Calculated properties

a Si dangling bond (backed by two N and one O) with Al in place of the Si near the interface of Si4O5N2 on Si(001) (1.9 Å into the amorphous Si4O5N2 from interface 1) was studied in HSE06 hybrid DFT (remark: one site in one model; a hybrid's energy for a metal is a doubtful reference; not checked against measurements), where its passivation reaction energy (negative if exothermic) exchanging atoms with fcc Al and Si (Fermi level at mid-gap of Si) equals -1.49 eV.